Simulation summary

Mg$_{3}$Cd$_{3}$Zn$_{2}$Se$_{8}$ (#81), neutral vacancy on the Cd sublattice (site 2 of 2), pure-element reservoirs, 32-atom supercell by DFT-LDA (remark: doubtful: it includes the strain energy of another functional's geometry) → formation energy 3.65 eV
SrPb$_{2}$Ti$_{3}$O$_{9}$ (#6), neutral vacancy on the Pb sublattice (site 1 of 2), pure-element reservoirs, 30-atom supercell by HSE (remark: doubtful: it includes the strain energy of another functional's geometry) → formation energy 4.31 eV
Cd$_{5}$Zn$_{5}$S$_{8}$Se$_{2}$ (#8), neutral vacancy on the Zn sublattice (site 4 of 5), pure-element reservoirs, 40-atom supercell by GGA-PBEsol (remark: doubtful) → formation energy 3.53 eV
La2Pt6Pd2P (Cm), neutral La interstitial, 33-atom cell, from the pure elements by r²SCAN (remark: doubtful: the cell, or its vacuum, may be too small for this result) → formation energy 1.69 eV
Hf2TiVO8 (Pmmm), neutral Hf vacancy (site 2 of 2), 36-atom cell, from the pure elements by HSE (remark: doubtful: it includes the strain energy of another functional's geometry) → formation energy 13.88 eV
Hf2ZrC2N (P-3m1), neutral Zr-on-Hf antisite, 24-atom cell, from the pure elements by r²SCAN+SOC (remark: doubtful: it includes the strain energy of another functional's geometry) → formation energy 0.08 eV
SrIr$_{5}$Zn$_{7}$ (#5), neutral vacancy on the Zn sublattice (next to 4 Ir, 1 Sr and 5 Zn), pure-element reservoirs, 26-atom supercell by PET-OMAD-S (machine-learned potential) → formation energy 1.51 eV
ZnO (R3m), neutral Zn vacancy (site 3 of 3), 24-atom cell, O-rich by GGA-PBEsol → formation energy 2.56 eV
Pd14CuBi (Amm2), neutral Pd vacancy (site 3 of 7), 32-atom cell, from the pure elements by GGA-PBEsol → formation energy 1.16 eV
CuLi6B4O10 (#1), neutral v_O defect (site 8 of 10), 42-atom cell, from the pure elements by TPSS (remark: doubtful: it includes the strain energy of another functional's geometry) → formation energy 5.69 eV
CaHfO$_{3}$ (#74), neutral vacancy on the O sublattice (3-fold site), pure-element reservoirs, 30-atom supercell by r²SCAN → formation energy 7.28 eV
Y$_{3}$PdNiCuAl$_{3}$ (#143), neutral Pd-on-Al antisite, pure-element reservoirs, 27-atom supercell by GGA-PBEsol → formation energy -0.14 eV
Ga$_{3}$AlN$_{2}$As$_{2}$ (#6), neutral Al-on-As antisite (next to 1 Al and 3 Ga), pure-element reservoirs, 32-atom supercell by HSE (remark: doubtful: it includes the strain energy of another functional's geometry) → formation energy 1.85 eV
Au$_{4}$Ag$_{7}$Sb (#12), neutral vacancy on the Ag sublattice (site 2 of 4), pure-element reservoirs, 36-atom supercell by HSE (remark: doubtful: it includes the strain energy of another functional's geometry) → formation energy 0.73 eV
Cd$_{4}$Zn$_{2}$Se$_{5}$Te (#8), neutral H in an interstitial position, pure-element reservoirs, 36-atom supercell by HSE (remark: doubtful: it includes the strain energy of another functional's geometry) → formation energy 2.46 eV
Sc7Ge2Te2 (Imm2), neutral Te-on-Ge antisite, 33-atom cell, from the pure elements by PET-OMat-S (machine-learned potential) → formation energy -0.02 eV
TiNbMo$_{2}$N$_{4}$ (#187), neutral vacancy on the Mo sublattice, pure-element reservoirs, 32-atom supercell by GGA-PBEsol → formation energy 2.49 eV
Pt$_{4}$Au$_{5}$ (#139), neutral H in an interstitial position, 27-atom host supercell, Pt-rich regime by GGA-PBEsol (remark: doubtful) → formation energy 0.10 eV
TiPdPb (#216), neutral Ti-on-Pd antisite, pure-element reservoirs, 24-atom supercell by GGA-PBEsol → formation energy 3.07 eV
TiPbO4 (I41md), neutral Ti vacancy, 24-atom cell, from the pure elements by SOGGA (remark: doubtful: it includes the strain energy of another functional's geometry) → formation energy 15.23 eV
Rb2AgBr3Cl (Amm2), neutral Ag vacancy, 28-atom cell, from the pure elements by HSE (remark: doubtful: it includes the strain energy of another functional's geometry) → formation energy 2.01 eV
ZrVSe$_{4}$ (#4), neutral Zr-on-vanadium antisite, pure-element reservoirs, 24-atom supercell by GGA-PBEsol → formation energy -2.06 eV
AcScO3 (Imma), neutral Ac-on-Sc antisite, 30-atom cell, from the pure elements by TM (remark: doubtful: it includes the strain energy of another functional's geometry) → formation energy 4.47 eV
Ba$_{2}$AgZn$_{3}$Sn$_{4}$ (#115), neutral vacancy on the Sn sublattice (site 3 of 3), pure-element reservoirs, 30-atom supercell by r²SCAN → formation energy 1.87 eV